First-principles data

With ωB97M-V/SMD//B3LYP-D4, we obtain for the transition state of neutral hydrolysis of the Cd-S bond in Cd(OH)(H₂O)₂-SH (CdS cluster) in aqueous solution (3 further explicit waters, in pure water, hydrolysis; at this point: Cd-S breaks) a WBI(Cd–S_leaving) of 0.04, an IAO partial charge of the central Cd of 1.56 e and an IAO atomic charge on the departing S atom of -0.81 e.